DFT results

Task: estimate the MACE-MPA-0 (machine-learned potential) result for orthorhombic ordered Ba<sub>0.5</sub>Ca<sub>0.5</sub>ZrO<sub>3</sub> [#38].
Answer: ΔH<sub>f</sub> -3.33 eV per atom

Q: What does r2SCAN+D3(BJ) give for Ti2SSe2Te [Pm]?
A: The ΔH<sub>f</sub> is -1.12 eV per atom.

Task: estimate the r2SCAN+rVV10 result for tetragonal Bi1 Li1 Mg1 [#129] (remark: doubtful: it includes the strain energy of another functional's geometry).
Answer: ΔH<sub>f</sub> -0.45 eV per atom

Q: What does DFT (PBEsol) give for monoclinic Pd1 Pt1 Si2 [#11] (superlattice with a 1 + 1 repeat)?
A: The ΔH<sub>f</sub> is -0.70 eV per atom.

Task: estimate the DFT (PBEsol) result for orthorhombic Hf2 La1 O6 Rb1 [#38] (remark: doubtful: it includes the strain energy of another functional's geometry).
Answer: ΔH<sub>f</sub> -3.29 eV per atom

Task: estimate the DFT (PBE) result for orthorhombic Nb1 Si2 Zr1 [#71].
Answer: ΔH<sub>f</sub> -0.45 eV per atom

Q: What does RPBE+D3 give for a sheet of Bi2Te3 (remark: doubtful: it includes the strain energy of another functional's geometry)?
A: The ΔH<sub>f</sub> is -0.19 eV per atom.

Q: What does DFT (PBE) give for monoclinic ordered Hf<sub>0.5</sub>Ti<sub>0.5</sub>TaN<sub>2</sub> [#10]?
A: The ΔH<sub>f</sub> is -1.45 eV per atom.